Formula  Space group  Theory  Remark  Heat of formation [eV/atom]
LuScC3N6  Cm  PET-OMat-S (machine-learned potential)  -  -0.8
LiLa2AgO2Se2  P-4m2  RPA@r2SCAN  -  -2.4
BaAu  Pnma  PBEsol  -  -0.7
Ba2AlP2  Cmc21  HSE06  doubtful: it includes the strain energy of another functional's geometry  -1.0